r2SCAN+rVV10 predicts that the reaction B-O + HCl → B-Cl + H-O of one molecule with one B-O bond in amorphous Si28B6P4O75 (BPSG, 3 B : 2 P : 14 Si) (for cleavage of one typical 1.35 Å bond between the B under attack (bound to 3 O) and the departing O (bound to 1 B and 1 Si, bond angle 142°)) (remark: this method missed its lab check on reaction energies; the glass is a bond-switching model) has a reaction free energy (25 °C, 1 bar of each gas) of 1.06 eV, a reaction free energy (400 °C, 1 bar of each gas) of 1.63 eV and a reaction free energy (900 °C, 1 bar of each gas) of 2.36 eV.

r2SCAN+rVV10 gives the band of the rock of CH3 bonded to Si (mixed with the antisymmetric Si-C stretch of CH3 bonded to Si; the 2nd highest in wavenumber of 3 such; 6 modes per cell) on amorphous SiO2 with 2.1 OSiMe3 and 2.1 OH per nm² (1.5 nm² cell) (remark: not checked against measurements; one small patch, and a learned potential made the glass) an infrared band strength per cell for out-of-plane polarisation of 46 km/mol.

scalar-relativistic r2SCAN gives the Li–Al pair (neutral atoms, isolated) (lowest-energy spin-unrestricted solution found) a number of excess majority-spin electrons at a distance of 0.6 Å of 2, a number of excess majority-spin electrons at a distance of 0.7 Å of 2, a number of excess majority-spin electrons at a distance of 0.8 Å of 2, a number of excess majority-spin electrons at a distance of 0.9 Å of 2, a number of excess majority-spin electrons at a distance of 1 Å of 2 and a number of excess majority-spin electrons at a distance of 1.1 Å of 2.

ωB97M-V//ωB97X-D3(BJ) gives the reactant complex of the gas-phase reaction Si(CH3)3(NHSi(CH3)3) + Si(OH)(OSiH3)3 → Si(OH)(CH3)3 + Si(CH3)3(NHSi(OSiH3)3) (singlet; second reactant: a molecular model of a lone silanol; surface modeled: silica) (remark: not checked against measurements) an enthalpy minus the summed enthalpies of the isolated reactants, all at 298 K of -42.6 kJ/mol.

rev-vdW-DF2 predicts that N2H4(a) → NH2NH(a) + H(a) on the Mo(110) surface with a preadsorbed oxygen density of 10.7 atoms/nm² (surface cell area 1.12 nm²) (remark: this method missed its lab check on clean surfaces' barriers; the layer has a lower arrangement that the search missed; the barrier may be too high, as the path starts above the reactants' lowest state; any barrier to entering the layer is left out) has an apparent activation energy relative to the gas-phase reactant of -0.94 eV.

HSE06 gives a Cu atom occupying a Ti lattice site (Cu(Ti)) in rutile (TiO2) (charge +2, spin 5/2, about C1 symmetry, nucleus: Cu with 6 O at 1.95 to 1.97 Å, part of the defect and with the most spin) (remark: transition-metal guests' couplings missed their lab check; a lower, rearranged state exists; much of the isotropic part may be the PAW potential's error; the orbital term is left out, and may be large) a ⁶³Cu principal hyperfine coupling constant (smallest in magnitude) of -138 MHz, a ⁶³Cu principal hyperfine coupling constant (intermediate in magnitude) of -139 MHz, a largest-magnitude principal value of the ⁶³Cu hyperfine tensor of -152 MHz and a ⁶³Cu Fermi contact term due to core polarisation of -67.0 MHz.

transition-state theory on PBEsol with r2SCAN+rVV10's prefactor gives a single Cu adatom on W(1 ML, pseudomorphic)/Ta(110) (remark: not checked against measurements; the added element's arrangement is assumed) a jump rate per path along the easiest diffusion direction at 25 °C of 1.2e+06 s⁻¹, a jump rate per path along the easiest diffusion direction at 100 °C of 2.1e+07 s⁻¹, a jump rate per path along the easiest diffusion direction at 250 °C of 5.5e+08 s⁻¹ and a jump rate per path along the easiest diffusion direction at 400 °C of 3.3e+09 s⁻¹.

ωB97M-V//ωB97X-D3(BJ) gives the gas-phase dissociative ionization e⁻ + GeH3(SMe) → GeH3 + SMe⁺ + 2 e⁻ (remark: not checked against measurements) a 0 K thermochemical threshold energy of 12.31 eV.

r2SCAN+rVV10 on rescaled rev-vdW-DF2 geometries predicts that Si in place of one Mo atom 1.2 Å below the Si-terminated hexagonal MoSi2(10-11) surface (Si does not stay on-site when relaxed) (remark: the same calculation in rev-vdW-DF2 missed its lab check on pure metals) has an energy to replace one molybdenum atom with silicon using the elemental solids as reservoirs of 2.50 eV and a segregation energy ΔE_seg referenced to a like site 4.6 Å beneath the surface (negative values favour this site) of -2.07 eV.

r2SCAN ΔSCF on r2SCAN+rVV10 geometries predicts that a Cl atom (bonded to Si of the surface) of reacted SiHCl3 (split into Cl2H2OSi (with OH from the slab, with no bond to the surface) and Cl (on Si)) on Si(100)-(2×1):H,OH with one of each on every dimer and all OH along the same edge of the row (surface concentration Γ = 0.85 nm⁻²) (remark: its lab check passed, but had no case like this; other products may be lower) has a Cl 2p3/2 binding energy (referenced to the vacuum level of the adsorbate-free surface, calibrated to one measured line) of 203.58 eV.

PBEsol + Boltzmann transport with a constant mean free path predicts that Lu5Si3C (P63/mcm) (r2SCAN structure) (remark: not checked against measurements) has a [ρ(B) − ρ(0)]/ρ(0) (orbital, B ⊥ J, mean of three axes, Bλ = 100 T nm) of 2.4 %, a [ρ(B) − ρ(0)]/ρ(0) (orbital, B ⊥ J, mean of three axes, Bλ = 1000 T nm) of 42 %, an ordinary (orbital) longitudinal magnetoresistance averaged over three axes at a field–mean-free-path product of 100 T nm of 1.0 % and an ordinary (orbital) longitudinal magnetoresistance averaged over three axes at a field–mean-free-path product of 1000 T nm of 15 %.

r2SCAN+rVV10//rev-vdW-DF2 gives adsorbed O2 on Rh(111) with preadsorbed O at 11.9 atoms/nm² (surface cell area 1.01 nm²) (remark: the same calculation in rev-vdW-DF2 missed its lab check on clean surfaces; the slab's lower magnetic state isn't used) an adsorption energy ΔE_ads (exothermic negative) of -0.44 eV.